First-principles data

formula & symmetry & case & measured & functional & remark & result \\
\hline
FeNiSn2Ti2 & P-4m2 & 1 + 1 superlattice & - & r2SCAN meta-GGA & - & average DOS within approximately ±0.4 eV of the Fermi level 0.483 states/eV per atom; spin polarization P close to the Fermi level -19.21 %; maximum local spin moment 2.174 μB \\
GaInNAs & P3m1 & - & - & rSCAN & - & average DOS within approximately ±0.4 eV of the Fermi level 0.280 states/eV per atom \\
BaNi2AsP & Cmme & 2 + 2 superlattice & - & DFT (PBE) & - & average DOS within approximately ±0.4 eV of the Fermi level 0.735 states/eV per atom \\
TaTiW & Imma & - & - & DFT (PBE) & doubtful & average DOS within approximately ±0.4 eV of the Fermi level 0.786 states/eV per atom \\
Al3Au & I4/mmm & - & - & DFT (PBE) & - & average DOS within approximately ±0.4 eV of the Fermi level 0.347 states/eV per atom \\
Ag3Au3Sn2 & P-6m2 & - & - & DFT (PBEsol) & doubtful: the average over energy may be far from the value at the Fermi level itself, and can even change the other way & average DOS within approximately ±0.4 eV of the Fermi level 0.282 states/eV per atom \\
AgCuPdSn & Pm & 1 + 1 superlattice & - & DFT (PBEsol) & - & average DOS within approximately ±0.4 eV of the Fermi level 0.353 states/eV per atom \\
Cd2SeTe & C2/m & - & - & PW91 & doubtful & average DOS within approximately ±0.4 eV of the Fermi level 0.207 states/eV per atom \\
C2GePb4Si & Pm & 2 + 2 superlattice & - & DFT (PBEsol) & - & average DOS within approximately ±0.4 eV of the Fermi level 0.242 states/eV per atom \\
B4Fe2NiPt & Pm & 1 + 1 superlattice & - & SCAN & - & average DOS within approximately ±0.4 eV of the Fermi level 0.405 states/eV per atom; spin polarization P close to the Fermi level -9.71 %; maximum local spin moment 1.893 μB \\
NbMoSe2S2 & P-6m2 & 2 + 2 superlattice & - & optB88-vdW & doubtful & average DOS within approximately ±0.4 eV of the Fermi level 0.415 states/eV per atom \\
GeSe2 & P-3m1 & - & - & DFT-LDA & - & average DOS within approximately ±0.4 eV of the Fermi level 0.322 states/eV per atom \\
B1 CdO & - & - & - & DFT (PBE) & doubtful: the average over energy may be far from the value at the Fermi level itself, and can even change the other way & average DOS within approximately ±0.4 eV of the Fermi level 0.043 states/eV per atom \\
A15 Nb3Sn & - & - & - & DFT (PBE) & doubtful & average DOS within approximately ±0.4 eV of the Fermi level 1.094 states/eV per atom \\
HfNbNiSi4Zr & P1 & 2 + 2 superlattice & - & DFT (PBE) & - & average DOS within approximately ±0.4 eV of the Fermi level 0.454 states/eV per atom \\
BaSrTaSnO6 & P4mm & 1 + 1 superlattice & - & DFT-LDA & - & average DOS within approximately ±0.4 eV of the Fermi level 0.240 states/eV per atom \\
AuPt & Cmmm & 1 + 1 superlattice & - & DFT (PBEsol) & - & average DOS within approximately ±0.4 eV of the Fermi level 0.605 states/eV per atom \\
Ge2LaNi2 & I4/mmm & - & - & DFT (PBE) & - & average DOS within approximately ±0.4 eV of the Fermi level 0.769 states/eV per atom \\
CoFeMn & I4mm & - & - & r2SCAN meta-GGA & - & average DOS within approximately ±0.4 eV of the Fermi level 0.729 states/eV per atom; spin polarization P close to the Fermi level 29.68 %; maximum local spin moment 2.931 μB \\
HfTiMo2CN3 & P3m1 & 1 + 1 superlattice & - & DFT-LDA & doubtful & average DOS within approximately ±0.4 eV of the Fermi level 0.631 states/eV per atom \\
face-centered cubic Cu & - & - & plasma energy 9.3 eV (bulk) & DFT (PBE) & - & average DOS within approximately ±0.4 eV of the Fermi level 0.303 states/eV per atom; Drude plasma energy ħω_p averaged over directions 8.931 eV; bulk resistivity × MFP, directional mean 6.771 10⁻¹⁶ Ω m² \\
Bi4O4TeS & P4/mmm & 1 + 1 superlattice & - & DFT (PBE) & - & average DOS within approximately ±0.4 eV of the Fermi level 0.049 states/eV per atom \\
NiPdSeTe & P3m1 & - & - & DFT (PBEsol) & - & average DOS within approximately ±0.4 eV of the Fermi level 0.609 states/eV per atom \\
Mo2W & Fmmm & - & - & DFT (PBEsol) & - & average DOS within approximately ±0.4 eV of the Fermi level 0.589 states/eV per atom \\